Task: estimate the DFT-HSE06 result for YPdAu4 [R3m].
Answer: calculated energy band gap 0.00 eV

Task: estimate the DFT-r2SCAN result for BaLuTe2F [P4/mmm].
Answer: B_0 51 GPa

Q: What does DFT-PBEsol give for FeCo₂Ga₄ [I4/mmm, no. 139] ((001) in-plane biaxial strain of +2.4%)?
A: The length of lattice vector a is 5.738 angstrom, the unit-cell edge length c is 5.539 angstrom, the ρ_calc is 8.244 g/cm3, the average nearest-neighbor distance is 2.456 angstrom, the minimum distance from Ga to its nearest neighbors is 2.456 angstrom and the distance from gallium to the furthest atom in its first coordination sphere is 2.456 angstrom.

Q: What does rev-vdW-DF2 give for diniobium carbide [P3̄m1, no. 164] (sheared by +3.6% between the [11̄00] and [112̄0] axes)?
A: The mean density of states in a window of roughly ±0.2 eV centred on E_F is 0.448 states/eV per atom, the mean carrier speed at the Fermi energy is 2.953 10⁵ m/s, the energy relative to the unstrained structure is 7.565 meV atom⁻¹ and the τ is 4.774 GPa.

Task: estimate the DFT-PBEsol result for Ba₂MnO₄ [I4/mmm, no. 139].
Answer: formation enthalpy -2.50 eV atom⁻¹

Task: estimate the DFT-PBEsol result for Pb₃S₂Te [Immm, no. 71].
Answer: lowest ω_opt(Γ) (< 0 if imaginary) -34.18 cm-1

Q: What does optB88-vdW give for TiRu₄Ge₃ [I4/mmm, no. 139]?
A: The mean density of states in a window of roughly ±0.2 eV centred on E_F is 0.148 states/eV per atom.

Q: What does DFT (LDA) give for Sn₄Ge₂Se₃Te₃ [P2/m, no. 10] (remark: doubtful: it includes the strain energy of another functional's geometry)?
A: The formation enthalpy is -0.25 eV atom⁻¹.

Task: estimate the MACE-MPA-0 (machine-learned potential) result for Ta₃W₂Mo₄ [P3̄m1, no. 164].
Answer: B_0 320 GPa

Task: estimate the DFT-r2SCAN result for Pt₁₀CuNi [P2/m, no. 10].
Answer: formation enthalpy -0.02 eV atom⁻¹

Q: What does DFT-HSE06 give for In2Al3As3Sb2 [Imm2] (+0.5% biaxial strain in the (001) plane)?
A: The calculated minimum direct energy gap is 1.040 eV, the energy relative to the unstrained structure is 0.386 meV atom⁻¹ and the average in-plane stress (tensile positive) is 0.453 GPa.

Task: estimate the DFT-PBEsol result for Sn₄Ge₄SeSTe₆ [Pm, no. 6] ((001) in-plane biaxial strain of +2%).
Answer: energy relative to the unstrained structure 0.510 meV atom⁻¹ and average in-plane stress (tensile positive) 0.655 GPa